Simulation summary

Task: estimate the r2SCAN, from the Fermi surface result for Al2Li6Mg [R-3m].
Answer: mean plasma energy ħω_p 4.67 eV

Task: estimate the r2SCAN, from the Fermi surface result for AlSnV4 [P3m1].
Answer: mean plasma energy ħω_p 2.79 eV